Simulation summary

Task: estimate the HSE06 result for TiVWMn (F-43m) (remark: doubtful: it includes the strain energy of another functional's geometry).
Answer: ΔH_f 0.38 eV atom⁻¹

Q: What does PET-OMat-S+D3(BJ) (machine-learned potential) give for the point defect Co_Si in FeSi-type ruthenium monosilicide (1 in 16)?
A: The substitution energy is 2.53 eV.

Q: What does r2SCAN give for Zr2Pt3Si4 (110) (#64) (5.1 Å film)?
A: The surface formation energy is 1.51 J m⁻².

Task: estimate the HSE06 result for Hf7PdN8 (Cm) (close pair) (remark: doubtful: it includes the strain energy of another functional's geometry).
Answer: defect pairing energy (negative when pairing is favourable) -0.541 eV

Q: What does r2SCAN give for VNi2Ga (110) (#123) (7.4 Å film)?
A: The vacuum work function is 4.60 eV.

Task: estimate the r2SCAN result for the point defect Ge_Si (q = 0) in Ge9Si (#82) (40-atom cell, Si-rich).
Answer: formation enthalpy -0.03 eV

Q: What does HSE06 give for RuIr3 (110) (#123) (7.6 Å film)?
A: The N(E) within ~0.2 eV of E_F is 1.024 states/eV per atom.

Q: What does r2SCAN give for Te substituting for S in Cd2Hg2SSe3 (Pm) (1 in 4)?
A: The unit-cell edge length a is 7.080 Å, the cell length b is 4.340 Å, the lattice parameter c is 7.517 Å, the avg. dopant–NN distance (4 neighbors) is 2.808 Å and the relative change in volume per atom is 2.018 %.

Q: What does r2SCAN give for GeSi4C4Sn (#8)?
A: The N(E) within ~0.4 eV of E_F is 0.095 states/eV per atom.

Q: What does r2SCAN give for La2Pd6Al (#166)?
A: The unit-cell edge length a is 5.827 Å, the lattice parameter c is 17.55 Å, the volumetric mass density is 9.109 g cm⁻³, the nearest-neighbor distance averaged over all atoms is 2.590 Å and the minimum interatomic distance is 2.481 Å.

Q: What does PBEsol give for AuAsTe (001) (#12) (11.8 Å film)?
A: The vacuum work function is 4.74 eV.

Task: estimate the HISS result for the point defect Ag_Ge in Mn3Ge (#194) (16.7% Ag).
Answer: N(E) within ~0.4 eV of E_F 0.400 states/eV per atom, spin polarization near E_F -37.97 %, net spin magnetization integrated over the cell 64.73 Bohr magnetons and largest on-site spin moment 3.709 Bohr magnetons

Q: What does rev-vdW-DF2 give for PtTeCl2 (P-1)?
A: The conduction-band effective mass is 0.54 m_e.

Task: estimate the PBEsol result for Se substituting for I in AgFeI4 (I-4) (5% Se) (remark: not the ground state).
Answer: unit-cell edge length a 6.104 Å, lattice parameter c 11.44 Å, avg. dopant–NN distance (2 neighbors) 2.367 Å and relative change in volume per atom -3.218 %

Q: What does PBEsol give for the (10-10) surface of Sc3Zn4Si2 (P-62m) (16.7 Å film)?
A: The vacuum work function is 3.41 eV.

Q: What does TM give for WMo2VTe8 (P-6m2) (remark: doubtful: the moment doesn't fit the electron count, so bands are partly filled on this k-mesh)?
A: The largest on-site spin moment is 0.970 Bohr magnetons.